First-principles data

With r2SCAN meta-GGA, we obtain for CdZnTe2 (Cm) a volume of 31.7 Å³/atom.
With SevenNet-l3i5+D3(BJ) (machine-learned potential), we obtain for ZnGeTeO6 (#149) a shear modulus (Hill average) of 54.85 GPa, a Young's modulus (Hill average) of 145.0 GPa, an elastic constant C11 of 282.7 GPa, an elastic constant C12 of 139.9 GPa, an elastic constant C13 of 68.57 GPa and an elastic constant C33 of 169.8 GPa.
Calculations on ordered InAs0.8Sb0.2 (#82) with HSE06 hybrid DFT yield a calculated band gap of 0.31 eV.
Calculations on Cs2TlVSe4 (#121) with r2SCANh yield a calculated band gap of 2.50 eV.